Simulation summary

When titanium at the commensurate interface between Cu(111) and the Ta-terminated (0001) surface of trigonal Ta₂N (one solute atom per 0.72 nm², matched at 13:9 surface cells, rotated by 13.9°, Ta2N strained by -1.2% and -1.2%) is calculated with DFT (r2SCAN) (remark: this method missed its lab check; an idealized interface, with no sites tried inside the Ta2N; the conductor would break within itself first), the ΔW_sep per solute atom (Rice-Wang), solute on the Ta₂N fracture surface, negative for embrittlement is 0.22 eV and the change in ideal work of separation per unit area on solute segregation, solute remaining on the Ta₂N surface is 0.05 J/m2.
We ran DFT (PBEsol) on the band of the antisymmetric deformation of CH3 bonded to C (2 modes per cell) at the reacting site after the step O-H* + Ru(EtCp)(dmpd) → O-Ru(EtCp)* + Hdmpd (dmpd = 2,4-dimethylpentadienyl) on α-cristobalite SiO₂(101) surface with 4.9 single silanol groups per nm² (1.6 nm² cell) (remark: not checked against measurements; the product may have lower forms) and found that its surface-normal component of the infrared intensity per cell is 3.1 km/mol.